Computed values

1. hydroxylated (101) face of α-cristobalite SiO₂ with 4.9 OH nm⁻² present as single silanols, band of the Si-O stretch of OH bonded to Mg and Si (one mode per cell) at the reacting site after the step Mg-O-H* + Hf(NMe2)4 → Mg-O-Hf(NMe2)3* + HNMe2 (earlier: MgCp2 binds at O-H and loses Cp as CpH, then H2O replaces the grafted group's Cp with OH, releasing CpH), lateral cell size 1.6 nm²: DFT-PBEsol (remark: such values missed their lab check in r2SCAN+rVV10; the product may have lower forms) harmonic wavenumber 825 cm-1
2. monoclinic ZrO2 (space group P21/c), interstitial O, net spin 0 μB at charge 0 and 1 μB at charge -1: hybrid DFT (HSE06) (remark: one charge is never the lowest (negative U)) mass-weighted displacement ΔQ between the charge states (0/-1) 5.66 amu^½ Å, largest displacement of an atom between the charge states (0/-1) 0.98 Å
3. gas-phase DEA channel Pt(CO)₂(thf) + e⁻ → Pt(CO)₂⁻ + THF, thf: tetrahydrofuran: r2SCAN-D4//ωB97X-D3(BJ) (remark: not checked against measurements) thermochemical threshold energy at 0 K -0.75 eV
4. amorphous In2O3, In atom (neighbours O at 2.16, 2.19, 2.21, 2.24 and 2.36 Å; H at 1.94 Å; nearest metal In at 2.96 Å; 1.94 Å from the defect) at interstitial H (charge -1; as H on metal; nearest metals In at 1.9 Å, In at 2.1 Å, In at 2.9 Å, In at 3.3 Å and In at 3.4 Å): HSE06 ΔSCF on r2SCAN geometries (remark: not checked against measurements; a learned potential made the glass; usually not the lowest form at this charge; without the cell's charged background, about 0.2 eV higher per unit of positive charge) core-level In 3d binding-energy shift (relative to its element's mean in the defect-free film) -0.02 eV
5. cubic Y2O3 (space group Ia-3), Cu on Y's site, on the Y site with 6 O neighbours at a mean 2.28 Å, net spin 1 μB at charge -1 and 0 μB at charge -2: DD-r2SCAN (remark: it has rearranged away from the named sites) mass-weighted displacement ΔQ between the charge states (-1/-2) 4.85 amu^½ Å, largest displacement of an atom between the charge states (-1/-2) 0.50 Å
6. ZnInGaO₄ (space group R3m), Ba on the Zn site (Ba_{Zn}): DD-RSH-CAM (remark: this charge state isn't settled) distance from the Ba atom to its nearest neighbour, O (charge +2) 2.35 Å, displacement of the Ba atom from the lattice site (charge +2) 1.00 Å
7. bare (110)-oriented Mo, band of the torsion of CH3 bonded to two Mo and Pt (mixed with the symmetric Mo-C stretch of CH3 bonded to two Mo and Pt; one mode per cell) at the reacting site after the step Pt(MeCp)Me3 → Pt(MeCp)Me2* + Me*, lateral cell size 1.1 nm²: r2SCAN+rVV10 (remark: other bonds also changed, which the equation doesn't show; the product may have lower forms) share of the named motion in the band 50 %
8. clean anatase TiO₂(101), O atom (bonded to H and C; donating an H bond to O) of intact adsorbed hexafluoroacetylacetone (enol), coverage 0.86 × 10¹⁴ cm⁻²: r2SCAN ΔSCF on r2SCAN+rVV10 geometries (remark: its lab check passed, but had no case like this; at best metastable, as a reacted form is lower) core-level O 1s binding energy (from the vacuum level of the adsorbate-free surface, calibrated to one measured line) 538.31 eV, core-level O 1s binding-energy shift (relative to the substrate's own line) 2.72 eV, initial-state part of the O 1s shift (relative to the substrate's own line) 0.52 eV, final-state (screening) part of the O 1s shift (relative to the substrate's own line) 2.20 eV
9. ordered Ga₀.₂₅Al₀.₇₅P (space group P4̄3m), Zr on the Al site (Zr_{Al}), ordered alloy: DFT (r2SCAN) unpaired electrons (charge +1) 0.0, unpaired electrons (charge 0) 1
10. perovskite SrHfO₃ with 2 Bi substituting for Sr and 1 Sr vacancy per 8 formula units, most stable configuration found, stress-free, Pm symmetry, pseudocubic setting (a ≤ b ≤ c): r2SCAN+rVV10 (remark: not checked against measurements; includes local shifts around the defects) mean polar displacement of Hf along a 0.000 Å, mean polar displacement of Hf along b 0.019 Å, mean polar displacement of Hf along c 0.037 Å
11. β-Si₃N₄ (0001) with surface densities of 6.0 nm⁻² for NH₂ and 6.0 nm⁻² for NH, N atom (in NH; bonded to H, and to N of the surface; accepting an H bond from N) of reacted atomic N (turned into NH (with H from the slab, on N)), coverage 0.67 × 10¹⁴ cm⁻²: r2SCAN+rVV10 (remark: other products may be lower) bond length N-H 1.02 Å, bond length N-N (to the surface) 1.35 Å, hydrogen-bond length from H to its acceptor (accepted from N) 2.11 Å, height above the adsorbate-free surface's top heavy atom 0.9 Å
12. amorphous Si₄₄O₆₆ cell representing SiOₓ at x = 1.5, one NH3 molecule: transition-state theory on r2SCAN on r2SCAN+rVV10 geometries (remark: not checked against measurements; the glass is a bond-switching model; may hold only below about 10^3 Pa; for the intact gas, which may also react with the glass; uncertain by an order of magnitude or more; a real film may be far more permeable; in some cells a lower path may be missing, or the gas only turns or shifts at the saddle, or one of the path's saddles is unconfirmed, so the barrier may be too low) log10 of the permeability in mol/(m s Pa) (dilute gas, 25 °C, median over 5 cells) -33.5
13. C diffusion along the coincidence interface of Cu(111) with bcc Ta(110), 14:10 surface unit cells, twist angle 10.2°, in-plane strain in Ta of 3.1% and -2.7%: DFT-PBEsol (remark: the same calculation in r2SCAN missed its lab check; an idealized interface) energy of the substitutional C above the most stable state of C there 0.43 eV
14. ordered Hf₀.₅Zr₀.₅O₂ (space group Pc), W–vacancy defect pair (W_{Hf}–Vac_{O}), polar orthorhombic phase, Hf and Zr in alternate (001) planes, charge -1, spin 1/2, on the O site with 1 Hf and 2 Zr at a mean 2.11 Å, about C1 symmetry, nucleus: O with 2 Zr at 2.02 to 2.19 Å and 1 Hf at 2.11 Å, 3.56 Å from the atom with the most spin: hybrid DFT (HSE06) (remark: this charge is never the stable one; the ground state is unsure) isotropic ¹⁷O hyperfine coupling a -4.31 MHz, axial ¹⁷O hyperfine coupling b (A∥ = a + 2b) -1.57 MHz, quadrupole coupling eQVzz/h of ¹⁷O 1.38 MHz, field-gradient asymmetry η 0.60, net spin on the atom (in its Voronoi cell) 0.015 electrons, net s spin on the atom (in its PAW sphere) 0.001 electrons
15. rutile-phase GeO2 (space group P42/mnm) with 6.25% of the Ge atoms replaced by Ce (2.2×10²¹ cm⁻³), periodic charge-neutral dopants, lattice of the undoped crystal from r2SCAN, site point group mmm, no spin-orbit coupling: TASK on r2SCAN geometries (remark: not checked against measurements; another form is close in energy, and other methods may prefer it) shift of the valence band edge on doping (aligned at the host's cores) 0.005 eV, spectral weight kept by the valence band edge 94 %, share of the valence band edge on Ce 0.1 %, shift of the conduction band edge on doping (aligned at the host's cores) 0.363 eV, spectral weight kept by the conduction band edge 84 %, share of the conduction band edge on Ce 0.3 %
16. amorphous In-Zn mixed oxide with a molar In-to-Zn ratio of 2:1, O atom (bonded to 3 In and 1 Zn; 3.86 Å from the defect) at an O vacancy (charge +2; the missing O was bonded to 2 In and 2 Zn; nearest metals Zn at 2.0 Å, In at 2.2 Å, Zn at 2.3 Å, In at 2.4 Å and In at 3.6 Å): DFT (r2SCAN) (remark: not checked against measurements; a learned potential made the glass; includes a lasting rearrangement of the glass; without the cell's charged background, about 0.2 eV higher per unit of positive charge; with the core hole its sign may differ) initial-state O 1s binding-energy shift (relative to its element's mean in the defect-free film) -0.08 eV, initial-state O 1s binding-energy shift (relative to the same atom without the defect) -0.42 eV
17. bare Ir(111), surface Ir atom (bonded to 9 Ir, and to C of the adsorbate; 0.1 Å above the adsorbate-free surface's top heavy atom; one of 2 alike) beside intact adsorbed CH2, coverage 0.98 per nm²: RPBE ΔSCF on r2SCAN+rVV10 geometries (remark: at best metastable, as a reacted form is lower) core-level Ir 4f7/2 binding energy (from the Fermi level, calibrated to one measured line) 60.52 eV, core-level Ir 4f7/2 binding-energy shift (relative to the substrate's own line) -0.29 eV
18. clean wurtzite ZnO(101̄0), surface Zn atom (bonded to 3 O, and to C of the adsorbate; 0.3 Å above the adsorbate-free surface's top heavy atom) beside the adsorbed product of the step AlMe2(OiPr) → AlMe(OiPr)* + Me*, coverage 0.75 × 10¹⁴ cm⁻²: PBEsol ΔSCF on r2SCAN+rVV10 geometries (remark: its lab check passed, but had no case like this; the product may have lower forms) core-level Zn 2p3/2 binding-energy shift (relative to the substrate's own line) -0.04 eV
19. zinc blende InP (space group F4̄3m), Cd–S defect pair (Cd_{In}–S_{P}), charge 0, atom: P with 1 Cd at 2.52 Å and 3 In at 2.53 to 2.54 Å, 2.5 Å from the defect: DFT (r2SCAN) Bader charge of P (ground state) -0.81 e, change in the Bader charge of P (from the perfect crystal) 0.01 e
20. a single Au adatom on Ti(0001) under 1.5% of biaxial tension: transition-state theory on RPBE with PBEsol's prefactor (remark: not checked against measurements) rate per path of hopping in the easiest direction (25 °C) 2.4e+10 s⁻¹, rate per path of hopping in the easiest direction (100 °C) 5.6e+10 s⁻¹
21. a-In–Ga–Zn–O with cation ratio In:Ga:Zn = 1:3:6, O atom (neighbours Ga at 1.82 Å (which has 4 O), Ga at 1.95 Å (5 O), In at 2.12 Å (6 O)), defect-free quenched configuration #6, spectral broadening 1 eV, measured ZnO peak used as the energy calibration standard: LAK with a full core hole on r2SCAN geometries (remark: such values missed their lab check; a learned potential made the glass) onset of the O K-edge absorption (where the cross-section reaches 0.25 Mb) 532.47 eV, centroid of the O K-edge absorption (over 528 to 548 eV) 538.75 eV, peak energy of the O K-edge absorption (1st of 3 peaks) 534.7 eV, peak energy of the O K-edge absorption (2nd of 3 peaks) 539.7 eV, peak energy of the O K-edge absorption (3rd of 3 peaks) 543.6 eV
22. isolated Ti adatom on a freestanding 2H-phase WSe₂ monolayer biaxially stretched by 4%: r2SCAN+rVV10 most stable charge with Fermi level in mid gap 1 e
23. F/Cu(100) with 15.8 F atoms nm⁻² adsorbed on the originally clean surface, lateral cell area of 1.01 nm²: r2SCAN+rVV10 (remark: a rebuilt layer, which a real surface needn't reach) number of broken back bonds in the cell 19
24. amorphous Ga-Zn mixed oxide with a molar Ga-to-Zn ratio of 5:1, O atom (bonded to 3 Ga; 2.79 Å from the defect) at an O vacancy (charge 0; the missing O was bonded to 3 Ga and 1 Zn; nearest metals Ga at 1.4 Å, Ga at 1.8 Å, Zn at 2.6 Å, Ga at 2.8 Å and Ga at 3.5 Å): LAK on r2SCAN geometries (remark: such values missed their lab check; a learned potential made the glass; includes a lasting rearrangement of the glass) quadrupole coupling C_Q of ¹⁷O 5.83 MHz
25. MgO (space group Fm3̄m), Li–vacancy defect pair (Li_{Mg}–Vac_{Mg}), charge -1, spin 1, about C2v symmetry, nucleus: O with 6 Mg at 2.09 to 2.15 Å, 2.89 Å from the atom with the most spin, mean of 2 alike: PBEsol on HSE06 geometries isotropic ¹⁷O hyperfine coupling a -1.28 MHz, axial ¹⁷O hyperfine coupling b (A∥ = a + 2b) -4.07 MHz, quadrupole coupling eQVzz/h of ¹⁷O -0.84 MHz, net spin on the atom (in its Voronoi cell) 0.051 electrons
26. InP (F-43m) with Hg on 6.25% of the In sites (1.2×10²¹ cm⁻³), periodic array of neutral dopants, at the undoped r2SCAN+rVV10 lattice, no spin-orbit coupling: HSE06 on r2SCAN geometries (remark: this method missed its lab check) rise of the absorption edge 0.363 eV, optical effective mass of the holes 0.511 m_e, unscreened plasma energy 1.82 eV
27. MoSi₂ (space group I4/mmm), freestanding 2.94-nm-thick (110)-oriented thin film, 13 layers of atoms, upper face decorated with ordered oxygen adatoms (5.6 nm⁻²), J ∥ [11̄1̄], T = 300 K, decomposed by projected weight in spheres around the atoms: DFT (r2SCAN) share of the ballistic conductance (layer 12 from the top, Mo/Si) 5.9 %, share of the ballistic conductance (layer 13 from the top, Mo/Si) 28.5 %
28. MgCp2 adsorbed on bare monoclinic HfO2(-111), molecular adsorption, coverage 0.76 nm⁻²: RPBE-D3//r2SCAN+rVV10 (remark: not checked against measurements; partly dissociated, with a bond stretched by over 18%) adsorption energy (negative if bound) -1.97 eV
29. hydroxylated hexagonal La₂O₃(0001) (10.0 OH/nm²), F atom (bonded to Mo, and to 2 La of the surface) of intact adsorbed MoF6, coverage 0.83 × 10¹⁴ cm⁻²: HSE06 ΔSCF on r2SCAN+rVV10 geometries (remark: its lab check passed, but had no case like this; one of several forms of this termination; the surface is metastable, as it has a lower form; a bond of the surface opens; a little less sure, as it converged slowly) core-level F 1s binding energy (from the vacuum level of the adsorbate-free surface, calibrated to one measured line) 688.17 eV
30. NbAl₃ (space group I4/mmm), Sᵢ diffusion, highest saddle point for 3D diffusion, S coordinated by 4 Al and 2 Nb, host Al displaced from lattice sites: DFT (r2SCAN) vibrational energy ħω of S in the fixed host (lower of two modes across the path) 33 meV, vibrational energy ħω of S in the fixed host (higher of two modes across the path) 60 meV
31. hexafluorobutadiene adsorbed on GaN(0001), with NH2 on three in four of the top Ga atoms and NH3 on the rest, coverage 0.95 per nm², reacted: split into C4H2NF5 (with NH2 from the surface, unbound) and F (on Ga), 1 C-F bond opened: rev-vdW-DF2//r2SCAN+rVV10 (remark: not checked against measurements; the slab has an unscreened polarization field; other products may be lower) reactive adsorption energy from the gas (negative if exothermic) -2.25 eV
32. amorphous In-Ga-Zn oxide (In:Ga:Zn = 1:1:4), O atom (bonded to 2 In, 1 Ga and 1 Zn; 3.10 Å from the defect) at an O vacancy (charge +2; the missing O was bonded to 2 In and 2 Zn; nearest metals Zn at 2.2 Å, Zn at 2.2 Å, Ga at 2.7 Å, In at 2.8 Å and In at 2.9 Å): DFT (r2SCAN) (remark: such values missed their lab check; a learned potential made the glass) quadrupole coupling C_Q of ¹⁷O 2.18 MHz, field-gradient asymmetry η 0.30